{"formula": "Ba3 Cl1 F12 I1 Sr4", "sg": "P-6", "xc": "r2SCAN", "computed least direct gap [eV]": 5.21}
{"formula": "CsLi2I3", "sg": "Cmcm", "xc": "r²SCAN+rVV10", "bulk modulus [GPa]": 15}
{"formula": "PbNi6O7", "sg": "P4/nmm", "case": "(001) surface", "xc": "r²SCAN+U", "surface energy [J/m2]": 0.09}
{"formula": "C1 Hf8 N4", "sg": "R-3m", "xc": "r2SCAN", "density [g/cm³]": 13.26, "energy above competing phases [meV/atom]": 59, "cohesive energy [eV/atom]": 7.34, "states at Fermi level [per eV per atom]": 0.45}
{"formula": "LiLa2NbO6", "sg": "P21/c", "xc": "HSE06", "net moment [μB/atom]": 0.00}
{"formula": "rubidium chromium telluride (RbCr₂Te₄)", "sg": "R-3m", "xc": "r²SCAN+D4", "volume [Å³/atom]": 28.6}
{"formula": "intermetallic RhAl", "sg": "P2₁3", "xc": "r2SCAN", "bulk modulus [GPa]": 196}
{"formula": "B2 Hf1 Na2 O6", "sg": "R-3", "case": "(0001) surface", "xc": "band alignment in G0W0 (on r²SCAN's bands)", "ionisation energy by G0W0 at the most stable face [eV]": 6.62, "electron affinity by G0W0 at the most stable face [eV]": -1.39}